According to DFT-r2SCAN, a Sb-for-Se substitution in ZnBe3S3Se (space group No. 160) (1-in-4 replacement) has an a-axis length of 3.576 Å, a unit-cell parameter c of 36.07 Å, a mean distance between the dopant and its 4 nearest neighbours of 2.446 Å and a relative change in volume per atom of 1.288 %.

At the DFT-HSE06 level, a neutral missing As atom (next to 3 Al and 1 Ga) in Al2Ga3P2As3 (space group No. 8) (30-site supercell) (remark: doubtful: a hybrid seldom loses a moment, so this one has probably kept a false state from its start) shows a calculated widest gap in the density of states around EF of 1.136 eV, a calculated energy separation between the highest filled and lowest empty states of 0.000 eV, a net spin magnetic moment per cell of 0.000 Bohr magnetons and a maximum site-projected spin moment of 0.000 Bohr magnetons.